Calculated properties

Formula	Symmetry	Case	Functional	E_form [eV/atom]	observed
potassium dodecahydro-closo-dodecaborate	Fm3̄, cubic	-	r2SCAN	-0.4	-
Be₂CdSe₃	Fdd2, orthorhombic	-	r2SCAN	-0.8	-
NH6PO4	I-42d	-	r2SCAN	-1.3	formation enthalpy = -346.75 kcal/mol (298 K)
GaScO₃	P6₃cm, hexagonal	-	r2SCAN	-3.0	-
MnAl3	I4/mmm	no spin	r2SCAN	0.0	MnAl3 (phase not stated): formation enthalpy = -15.3 kcal/mol, or -0.166 eV/atom (298 K)
W₃B₂	P4/mbm, tetragonal	-	r2SCAN	-0.3	-
Fe₂LiRbSi₄O₁₂	C2, monoclinic	-	r2SCAN+U	-2.6	-
yttrium nitrate	R3, rhombohedral	-	r2SCAN	-1.0	-
Al5O6(BO3)	Cmc21	-	r2SCAN	-3.2	-
HfCuNaSe₃	Pnma, orthorhombic	-	r2SCAN	-1.2	-
L12 Ga₃Sc	-	-	r2SCAN	-0.5	-
ScYSrTe₄	P2/m, monoclinic	-	r2SCAN	-1.7	-